First-principles data

When N interstitial migration in wurtzite BeO (#186) (path: the lowest for long-range travel, charge -1) is calculated with HSE06 (remark: not checked against measurements), the lowest principal component of the activation elastic dipole tensor, transition state minus the orientation average of the ground state (positive if the crystal expands) is -9.5 eV, the middle eigenvalue of ΔP = P_saddle − ⟨P_ground state⟩, with ⟨ ⟩ the average over orientations (positive for lattice expansion) is -5.9 eV and the ΔP_max, largest principal elastic dipole of the transition state after subtracting the orientation-averaged ground-state dipole (positive for dilatation of the crystal) is 14.9 eV.
When Br interstitial migration in α-quartz GeO2 (#152) (path: the lowest for long-range travel along one line, charge +1) is calculated with PBEsol (remark: not checked against measurements), the lowest principal component of the activation elastic dipole tensor, transition state minus the orientation average of the ground state (positive if the crystal expands) is -3.4 eV, the middle eigenvalue of ΔP = P_saddle − ⟨P_ground state⟩, with ⟨ ⟩ the average over orientations (positive for lattice expansion) is 2.7 eV and the ΔP_max, largest principal elastic dipole of the transition state after subtracting the orientation-averaged ground-state dipole (positive for dilatation of the crystal) is 4.8 eV.
We ran HSE06 on S interstitial migration in CuAu-I ordered InGaAs2 (an ordered alloy, path: the lowest for long-range travel within one plane, charge 0) (remark: a rival form or path lies close; not checked against measurements) and found that its lowest principal component of the activation elastic dipole tensor, transition state minus the orientation average of the ground state (positive if the crystal expands) is -4.5 eV, its middle eigenvalue of ΔP = P_saddle − ⟨P_ground state⟩, with ⟨ ⟩ the average over orientations (positive for lattice expansion) is -0.2 eV and its ΔP_max, largest principal elastic dipole of the transition state after subtracting the orientation-averaged ground-state dipole (positive for dilatation of the crystal) is 7.7 eV.
When Cl interstitial migration in sinoite (Si2N2O) (path: the lowest for long-range travel along one line, charge +1) is calculated with PBEsol (remark: not checked against measurements), the lowest principal component of the activation elastic dipole tensor, transition state minus the orientation average of the ground state (positive if the crystal expands) is -5.6 eV, the middle eigenvalue of ΔP = P_saddle − ⟨P_ground state⟩, with ⟨ ⟩ the average over orientations (positive for lattice expansion) is -0.6 eV and the ΔP_max, largest principal elastic dipole of the transition state after subtracting the orientation-averaged ground-state dipole (positive for dilatation of the crystal) is 3.2 eV.
We ran HSE06 on Br interstitial migration in zircon (ZrSiO4) (path: the lowest for long-range travel along one line, charge +1) (remark: a rival form or path lies close; not checked against measurements) and found that its lowest principal component of the activation elastic dipole tensor, transition state minus the orientation average of the ground state (positive if the crystal expands) is -7.0 eV, its middle eigenvalue of ΔP = P_saddle − ⟨P_ground state⟩, with ⟨ ⟩ the average over orientations (positive for lattice expansion) is 0.1 eV and its ΔP_max, largest principal elastic dipole of the transition state after subtracting the orientation-averaged ground-state dipole (positive for dilatation of the crystal) is 20.1 eV.
We ran r2SCAN on S interstitial migration in MgO (path: the lowest for long-range travel, charge 0) (remark: a rival form or path lies close; not checked against measurements) and found that its lowest principal component of the activation elastic dipole tensor, transition state minus the orientation average of the ground state (positive if the crystal expands) is -10.1 eV, its middle eigenvalue of ΔP = P_saddle − ⟨P_ground state⟩, with ⟨ ⟩ the average over orientations (positive for lattice expansion) is -3.2 eV and its ΔP_max, largest principal elastic dipole of the transition state after subtracting the orientation-averaged ground-state dipole (positive for dilatation of the crystal) is 13.0 eV.
We ran r2SCAN on In migration by the vacancy mechanism in zinc-blende AlAs (F-43m) (path: the lowest for long-range travel, on Al's site, paired with a vacancy of Al, charge -3) (remark: a rival form or path lies close; not checked against measurements) and found that its lowest principal component of the activation elastic dipole tensor, transition state minus the orientation average of the ground state (positive if the crystal expands) is -6.4 eV, its middle eigenvalue of ΔP = P_saddle − ⟨P_ground state⟩, with ⟨ ⟩ the average over orientations (positive for lattice expansion) is -2.0 eV and its ΔP_max, largest principal elastic dipole of the transition state after subtracting the orientation-averaged ground-state dipole (positive for dilatation of the crystal) is 3.5 eV.
We ran r2SCAN on vacancy-assisted diffusion of substitutional Se on As sites in GaAs (path: the lowest for long-range travel, charge -2) (remark: a rival form or path lies close; this method missed its lab check) and found that its lowest principal component of the activation elastic dipole tensor, transition state minus the orientation average of the ground state (positive if the crystal expands) is -21.1 eV, its middle eigenvalue of ΔP = P_saddle − ⟨P_ground state⟩, with ⟨ ⟩ the average over orientations (positive for lattice expansion) is 1.4 eV and its ΔP_max, largest principal elastic dipole of the transition state after subtracting the orientation-averaged ground-state dipole (positive for dilatation of the crystal) is 6.6 eV.
When In migration by the interstitial mechanism in cubic Sc2O3 (Ia-3) (path: the lowest for long-range travel, charge +3) is calculated with HSE06 (remark: a rival form or path lies close; not checked against measurements), the lowest principal component of the activation elastic dipole tensor, transition state minus the orientation average of the ground state (positive if the crystal expands) is 5.9 eV, the middle eigenvalue of ΔP = P_saddle − ⟨P_ground state⟩, with ⟨ ⟩ the average over orientations (positive for lattice expansion) is 8.3 eV and the ΔP_max, largest principal elastic dipole of the transition state after subtracting the orientation-averaged ground-state dipole (positive for dilatation of the crystal) is 11.7 eV.
When V migration by the interstitial mechanism in C (Fd-3m) (path: the lowest for long-range travel, charge +1) is calculated with PBEsol (remark: the same calculation in r2SCAN missed its lab check), the lowest principal component of the activation elastic dipole tensor, transition state minus the orientation average of the ground state (positive if the crystal expands) is -43.4 eV, the middle eigenvalue of ΔP = P_saddle − ⟨P_ground state⟩, with ⟨ ⟩ the average over orientations (positive for lattice expansion) is 23.8 eV and the ΔP_max, largest principal elastic dipole of the transition state after subtracting the orientation-averaged ground-state dipole (positive for dilatation of the crystal) is 23.8 eV.